Calculated properties

r2SCAN+rVV10 run on Ag2AlIO6 (R3) finished: net moment = 0.00 μB per atom
r²SCAN run on Y₂AgCuO₄ (P2/c) finished: net moment = 0.00 μB per atom
r²SCAN run on Ir₄O (Pm-3m) finished: net moment = 0.50 μB per atom
r2SCAN+rVV10 run on MoMnSb₂ (P2₁/m) finished: net moment = 0.00 μB per atom
r2SCAN+U run on CaCu₃Ge₄O₁₂ (Im-3) finished: net moment = 0.15 μB per atom
r²SCAN run on YPt₄In (Cmmm) finished: net moment = 0.00 μB per atom
r²SCAN run on CaBi₂SiO₆ (P2₁2₁2₁) finished: net moment = 0.00 μB per atom
r2SCAN+rVV10 run on RaAgSb (P6₃/mmc) finished: net moment = 0.00 μB per atom
r2SCAN+U+rVV10 run on TiTaF₇ (I4mm) finished: net moment = 0.00 μB per atom
PBEsol run on VCuSi₂ (P4/nmm) finished: net moment = 0.00 μB per atom
r²SCAN run on NiPd₁₁Tl₄H₃ (Pmmm) (remark: the magnetic order is undecided) finished: net moment = 0.04 μB per atom
r²SCAN run on MgBe₈C₃N₂ (I-4m2) finished: net moment = 0.00 μB per atom
r²SCAN run on Zn3InGaN4 (Cmc21) finished: net moment = 0.00 μB per atom
r2SCAN+rVV10 run on Bi₂Cr₄V₃Te₆ (P-3m1) (remark: the magnetic order is undecided) finished: net moment = 0.31 μB per atom
r²SCAN run on Cs₃Au₃Bi₂ (C2/c) finished: net moment = 0.00 μB per atom
r²SCAN run on Sc₆Ge (P2₁) (remark: the magnetic order is undecided) finished: net moment = 0.34 μB per atom
r²SCAN run on Y₂BeAl₂O₇ (P-42₁m) finished: net moment = 0.00 μB per atom
r²SCAN run on GaMo₃N₅ (Cmcm) (remark: the magnetic order is undecided) finished: net moment = 0.00 μB per atom
r2SCAN+rVV10 run on Pd₅Te₄ (P3) finished: net moment = 0.00 μB per atom
r2SCAN+rVV10 run on AlMoO₃(PO₄) (P1) finished: net moment = 0.00 μB per atom
r²SCAN run on HfMn₃N (Pm-3m) finished: net moment = 1.62 μB per atom
r²SCAN run on Sb2As (P-3m1) finished: net moment = 0.00 μB per atom
r²SCAN run on Ta₆GeBi (Pmma) finished: net moment = 0.00 μB per atom
r²SCAN run on GeMoO4 (P21/c) (remark: the magnetic order is undecided) finished: net moment = 0.00 μB per atom
r2SCAN+U run on La2MgNiO5 (C2/c) finished: net moment = 0.00 μB per atom
r2SCAN+rVV10 run on Ta₂NiO₄Se₂ (P-1) finished: net moment = 0.00 μB per atom
r²SCAN run on Ti₅SiSb₂ (Pnma) finished: net moment = 0.00 μB per atom
r2SCAN+rVV10 run on Pd₅Te₃ (Cmcm) finished: net moment = 0.00 μB per atom
HSE06 run on GaV₂O₆ (Cm) (remark: the magnetic order is undecided) finished: net moment = 0.00 μB per atom
r²SCAN run on RuNb₂O₅ (C2/m) (remark: the magnetic order is undecided) finished: net moment = 0.00 μB per atom
PBE0 run on thorite (ThSiO₄) finished: net moment = 0.00 μB per atom
r²SCAN run on Fe₉Si (R-3m) finished: net moment = 2.25 μB per atom